Simulation summary

MgGa2GeN4 (space group I-42m, #121) / r2SCAN meta-GGA / calculated widest DOS gap near the Fermi level E_F: 2.616 eV / calculated energy gap between occupied and unoccupied states: 2.616 eV